With PBE, we obtain for 3C-SiC [F-43m, #216] a ΔE (vs. Cm phase) of -713.2 meV/atom. With PBEsol, we obtain for zinc-blende SiGe a ΔE (vs. Cm phase) of 7.41 meV/atom. With PBE, we obtain for cubic CuZr [Pm-3m, #221] (remark: doubtful: it includes the strain energy of another functional's geometry) a ΔE (vs. Cm phase) of 22.95 meV/atom. Calculations on Cd2SeTe [P3m1] with MACE-MPA-0+D3(BJ) (machine-learned potential) yield a ΔE (vs. Cm phase) of 3.52 meV/atom. Calculations on ilmenite CdSnO3 [R-3] with LDA yield a ΔE (vs. Cm phase) of -122.1 meV/atom. With PBE, we obtain for zinc-blende SnGe a ΔE (vs. Cm phase) of -50.04 meV/atom. With r2SCAN, we obtain for ilmenite ZnSnO3 (remark: doubtful: it includes the strain energy of another functional's geometry) a ΔE (vs. Cm phase) of -177.5 meV/atom. With r2SCAN+D4, we obtain for trigonal MgZnO2 [P3m1, #156] (remark: doubtful: it includes the strain energy of another functional's geometry) a ΔE (vs. Cm phase) of -1.11 meV/atom.